MACE-MPA-0 (machine-learned potential) run on Ca3ZnN [Pm-3m], O substituting for N, 1 in 8 finished: ΔE_sub = -3.8 eV
PET-OMat-S (machine-learned potential) run on MoIr3 [P63/mmc], Pd substituting for Ir, 1 in 18 finished: ΔE_sub = 0.7 eV
mBEEF run on Fe2TlSnO6 [R3], Fe-site Ru (site 2 of 2), sublattice concentration 1/8 (remark: doubtful: it includes the strain energy of another functional's geometry) finished: ΔE_sub = 2.0 eV
MS1 run on KLaO2 [P63/mmc], Au substituting for K, 1 in 8 (remark: doubtful: it includes the strain energy of another functional's geometry) finished: ΔE_sub = 2.7 eV
r2SCAN run on LaIrPtGa2 [Cmme], Sn substituting for Ga (5-fold site), 1 in 12 finished: ΔE_sub = 0.7 eV
PBEsol run on Ba2AgAuSb2 [P-6m2], Sb-site Ge (next to 3 Ag), sublattice concentration 1/8 finished: ΔE_sub = 1.2 eV
LDA run on Ba4Ir2O9 [P-3m1], O-site Br (5-fold site), sublattice concentration 1/18 (remark: doubtful: it includes the strain energy of another functional's geometry) finished: ΔE_sub = 1.4 eV
r²SCAN+SOC run on Cu3Au-type NbIr3, Ir-site Sn, sublattice concentration 1/24 (remark: doubtful: it includes the strain energy of another functional's geometry) finished: ΔE_sub = 1.6 eV